DFT results

Compound	Case	Theory	Remark	Harmonic wavenumber of the guest with the glass held still (highest mode) [cm-1]	Harmonic wavenumber of the guest with the glass held still (2nd highest mode) [cm-1]	Harmonic wavenumber of the guest with the glass held still (3rd highest mode) [cm-1]
low-density SiO₂ glass	one Kr atom, at one cell's lowest site, centred 3.35 Å from the nearest atom of the undisturbed glass, closest contact Kr to O 3.38 Å, at rest	r²SCAN+rVV10	the glass is a bond-switching model	50	30	20